substitutional C at the Si site near the interface between SiO2 and the polar faces of 4H-SiC, 1.4 Å inside 4H-SiC from interface 2, SiO2/4H-SiC on the (000-1) C face by hybrid DFT (HSE06) (remark: one site in one model; includes a wider rearrangement of the stack; this method missed its lab check) => transition level above valence band of 4H-SiC (+2/0) 0.53 eV